Simulation summary

monolayer of MoS2, then modified (S replaced by Cl: 1.4 per nm²), recoil ejection of MoCl from the surface, kick along the outward normal to the group MoCl as a whole with ligands that it shared with its neighbours, which has 5 Mo-S and 2 Cl-Mo bonds to the surface and whose Mo lies 1.77 Å below the highest atom, 1.40 nm² cell at 0 K, one trajectory after a recoil of 15.32 eV
functional: r2SCAN molecular dynamics
out-of-plane translational kinetic energy of the MoCl group at time 119.5 fs: 3.14 eV
out-of-plane translational kinetic energy of the MoCl group at time 145.48 fs: 2.42 eV
out-of-plane translational kinetic energy of the MoCl group at time 170.59 fs: 1.78 eV
out-of-plane translational kinetic energy of the MoCl group at time 203.83 fs: 1.32 eV
out-of-plane translational kinetic energy of the MoCl group at time 242.3 fs: 0.95 eV
out-of-plane translational kinetic energy of the MoCl group at time 289.01 fs: 0.76 eV